First-principles data

formula  case  functional  remark  transition level above valence band of 4H-SiC (0/-2) [eV]  transition level below conduction band of 4H-SiC (0/-2) [eV]  transition level above valence band of amorphous SiO2 (0/-2) [eV]  transition level below conduction band of amorphous SiO2 (0/-2) [eV]
interstitial O near the SiO<sub>2</sub>/4H-SiC interfaces on both polar faces (model 3)  4.6 Å inside 4H-SiC at interface 1 with SiO<sub>2</sub> (Si face, (0001)), bonds to 1 C plus 1 Si in the 0 charge state and to 3 Si in the -2 charge state  HSE  one site in one model; this method missed its lab check  2.80  0.34  5.26  2.21